{"formula": "ZrTaNi4Si4", "sg": "#65", "xc": "DFT (PBEsol)", "formation enthalpy [eV per atom]": -0.7}
{"formula": "Cu3Au-type Ni3Sn", "case": "point defect Ge_Sn, 1 out of 8", "xc": "r2SCAN meta-GGA", "length of lattice vector a [angstrom]": 3.674, "average distance from the dopant site to its 12 nearest neighbors [angstrom]": 2.540, "lattice volume change on a per-atom basis [%]": -1.490}
{"formula": "hexagonal Ti3Sn", "xc": "r2SCAN meta-GGA", "N(E) within ~0.4 eV of EF [states/eV per atom]": 1.104}
{"formula": "YSc3Al2N6", "sg": "#10", "case": "point defect V_Sc⁰ (site 2 of 2), periodic cell with 24 atoms", "xc": "PBEsol+SOC", "remark": "doubtful", "total spin moment per cell [μB]": 0.356, "maximum spin magnetic moment on a single atom [μB]": 0.035}
{"formula": "BaZrP2", "sg": "R-3m", "case": "(11-20) surface, 9.8 Å film", "xc": "vdW-DF-cx", "N(E) within ~0.2 eV of EF [states/eV per atom]": 0.308}
{"formula": "MnSnS3", "sg": "#11", "xc": "rev-vdW-DF2", "atomic volume [Å3/atom]": 23}
{"formula": "oP10-FeB4", "case": "point defect Al_B (6-fold site), 1 out of 32", "xc": "r2SCAN meta-GGA", "length of lattice vector a [angstrom]": 4.564, "lattice parameter b [angstrom]": 5.307, "c lattice constant [angstrom]": 3.035, "mean shortest interatomic distance from the doping site [angstrom]": 1.949, "lattice volume change on a per-atom basis [%]": 3.512}
{"formula": "Sr5N2Se2(110) surface", "sg": "#12", "case": "film thickness 9.2 Å", "xc": "DFT (PBEsol)", "surface energy [J m-2]": 0.6}
{"formula": "LiBC(11-20) surface", "sg": "#194", "case": "film thickness 8.2 Å", "xc": "DFT (PBEsol)", "surface energy [J m-2]": 3.0}
{"formula": "YAl6", "sg": "#125", "case": "point defect Y_Al⁰ (5-fold site), 28-atom simulation cell, Al-rich chemical potentials", "xc": "GAM", "remark": "doubtful: it includes the strain energy of another functional's geometry", "ΔEf [eV]": -2.7}
{"formula": "Au5Al", "sg": "#189", "xc": "HSE06 hybrid DFT", "N(E) within ~0.4 eV of EF [states/eV per atom]": 0.249}
{"formula": "ordered In0.5Al0.5N", "sg": "#6", "case": "point defect P_N (site 3 of 8), 1 out of 16", "xc": "r2SCAN meta-GGA", "length of lattice vector a [angstrom]": 7.952, "lattice parameter b [angstrom]": 3.354, "c lattice constant [angstrom]": 8.019, "average distance from the dopant site to its 4 nearest neighbors [angstrom]": 2.296, "lattice volume change on a per-atom basis [%]": 4.022}